DFT results

compound  space group  system  method  remark  result
gallium mononitride  -  substitutional O impurity at the N site complexed with a missing N atom (O_{N}–v_{N}), net charge 0 e  DFT (r2SCAN)  -  Bader charge of N (mean over 2 atoms 3.5 Å from the defect's centre) -1.59 e; Bader charge of N (one atom 3.9 Å from the defect's centre) -1.59 e; Bader charge of N (mean over 2 atoms 4.1 Å from the defect's centre) -1.61 e; Bader charge of N (one atom 4.4 Å from the defect's centre) -1.61 e; Bader charge of N (mean over 2 atoms 4.5 Å from the defect's centre) -1.62 e; Bader charge of N (mean over 2 atoms 4.8 Å from the defect's centre) -1.61 e
gaseous nitric acid (HNO3)  -  N atom (bonded to 3 O), isolated molecule  r2SCAN on r2SCAN+rVV10 geometries  -  Bader charge of N (ground state) 0.89 e; Bader charge of N (with the core hole, counting its charge) 0.31 e
β-Si3N4(0001) with 6.0 NH2 and 6.0 NH per nm²  -  surface N atom (bonded to 2 H and Si, and to Ga of the adsorbate; donating an H bond to N; level with the adsorbate-free surface's top heavy atom) beside intact adsorbed GaEt3, coverage 0.67 per nm²  r2SCAN on r2SCAN+rVV10 geometries  -  Bader charge of N (ground state) -1.60 e; Bader charge of N (with the core hole, counting its charge) -1.45 e
OH/H-terminated AlN(10-10) (one OH on each top-layer Al, one H on each top-layer N)  -  surface N atom (bonded to H and 3 Al; donating an H bond to O; 1.7 Å below the surface's top heavy atom; one of 6 alike)  r2SCAN on r2SCAN+rVV10 geometries  the surface is metastable, as it has a lower form  Bader charge of N (ground state) -2.07 e; Bader charge of N (with the core hole, counting its charge) -1.61 e
OH-terminated amorphous Al2O3 (7.2 OH nm⁻²)  -  N atom (bonded to 2 C and Si, and to Al of the surface) of intact adsorbed SiMe3(NMe2), surface concentration Γ = 0.90 nm⁻²  r2SCAN on r2SCAN+rVV10 geometries  one small patch, and a learned potential made the glass; the surface is metastable, as it has a lower form  Bader charge of N (ground state) -1.53 e; Bader charge of N (with the core hole, counting its charge) -1.33 e; adsorbate's gain of Bader electrons with the core hole (which overstates the charge transfer) 0.12
4H-SiC  P63mc  interstitial N next to interstitial O, 4H polytype, charge +1, on the C site with 4 Si at 1.89 Å, atom: N with 2 C at 1.44 to 1.49 Å and 1 Si at 1.63 Å, part of the defect  DFT (r2SCAN)  -  Bader charge of N (ground state) -1.58 e
bare W(110) surface  -  N atom (in C8H22MoN4; bonded to 2 C and Mo, and to W of the surface; N-C 1.45 to 1.47 Å, N-Mo 2.20 Å, N-surface W 2.12 Å) of reacted Mo(NMe2)4 (split into C8H22MoN4 (on W) and 2 × H (on W)), surface concentration Γ = 0.88 nm⁻²  r2SCAN on r2SCAN+rVV10 geometries  other products may be lower  Bader charge of N (ground state) -1.22 e; Bader charge of N (with the core hole, counting its charge) -1.19 e; adsorbate's gain of Bader electrons with the core hole (which overstates the charge transfer) 0.84
bare Ir(111) surface  -  N atom (in C6H18HfN3; bonded to 2 C and Hf) of the adsorbed product of the step Hf(NMe2)4 → Hf(NMe2)3* + NMe2*, surface concentration Γ = 0.98 nm⁻²  r2SCAN on r2SCAN+rVV10 geometries  the product may have lower forms; the hole is probably overscreened in this small cell  Bader charge of N (with the core hole, counting its charge) -1.19 e; adsorbate's gain of Bader electrons with the core hole (which overstates the charge transfer) 0.69
RuAl(110) (clean surface)  -  N atom (bonded to 2 C and Ta; one of 3 alike) of intact adsorbed Ta(NMe2)5, surface concentration Γ = 1.00 nm⁻²  r2SCAN on r2SCAN+rVV10 geometries  at best metastable, as a reacted form is lower  Bader charge of N (ground state) -1.22 e; Bader charge of N (with the core hole, counting its charge) -1.18 e; adsorbate's gain of Bader electrons with the core hole (which overstates the charge transfer) 0.74; range of the initial-state N 1s shifts over the like atoms (highest less lowest) 0.06 eV
nickel monoaluminide  #221  diffusion of interstitial N, rate-limiting transition state for 3D diffusion, N with 2 Al and 2 Ni neighbors  DFT (r2SCAN)  -  Bader charge of N -1.85 e; Bader volume of N 11.1 Å³
boron nitride  #216  substitutional Ti impurity at the B site (Ti_{B}), charge +1, atom: N with 3 B at 1.55 Å and 1 Ti at 1.81 Å, 1.8 Å from the defect  DFT (r2SCAN)  -  Bader charge of N (ground state) -1.98 e; change in the Bader charge of N (from the perfect crystal) 0.21 e
OH-terminated amorphous HfO2 (6.7 OH nm⁻²)  -  N atom (bonded to 2 H and C, and to Hf of the surface; donating an H bond to O) of intact adsorbed aniline, surface concentration Γ = 0.84 nm⁻²  r2SCAN on r2SCAN+rVV10 geometries  one small patch, and a learned potential made the glass  Bader charge of N (ground state) -1.32 e; Bader charge of N (with the core hole, counting its charge) -1.30 e; adsorbate's gain of Bader electrons with the core hole (which overstates the charge transfer) 0.18
Ge  Fd-3m  N on Ge's site at the coherent twin boundary on (111), charge +1  r2SCAN (VASP)  -  Bader charge of N (on the site nearest the fault plane) -1.3 e; shortest N-Ge distance (on the site nearest the fault plane) 2.128 Å; displacement of N off its site (on the site nearest the fault plane) 0.02 Å; Bader charge of N (far from the fault) -1.3 e; shortest N-Ge distance (far from the fault) 2.132 Å; displacement of N off its site (far from the fault) 0.00 Å
TiN(001)–amorphous HfO2–TiN(001) junction with O added at an areal density of 5.2 nm⁻²  -  N atom (bonded to 1 N at 1.38 Å and 3 Ti at 2.10 to 2.25 Å; bonded to the added N; in the electrode's outer plane) at interstitial N (1.2 Å outside the electrode's outer plane) in a stack  DFT (r2SCAN)  one small model of the interface; the stack has a lower, rebuilt form; includes a wider rearrangement of the stack  Bader charge of N (ground state) -1.06 e
OH-terminated amorphous InGaZnO4 (6.9 OH nm⁻²)  -  N atom (bonded to 2 C and Hf, and to Ga of the surface) of intact adsorbed Hf(NMe2)4, surface concentration Γ = 0.86 nm⁻²  r2SCAN on r2SCAN+rVV10 geometries  one small patch, and a learned potential made the glass; the surface is metastable, as it has a lower form  Bader charge of N (ground state) -1.28 e; Bader charge of N (with the core hole, counting its charge) -1.21 e; adsorbate's gain of Bader electrons with the core hole (which overstates the charge transfer) 0.23
bare TiSi2 (001) substrate (C54 phase)  -  N atom (in N2; bonded to N) of reacted N2O (split into N2 (on Ti) and O (on Si and Ti)), surface concentration Γ = 0.64 nm⁻²  r2SCAN on r2SCAN+rVV10 geometries  the thin slab distorts; the surface is metastable, as it has a lower form; other products may be lower  Bader charge of N (ground state) 0.22 e; Bader charge of N (with the core hole, counting its charge) -0.68 e; adsorbate's gain of Bader electrons with the core hole (which overstates the charge transfer) 1.12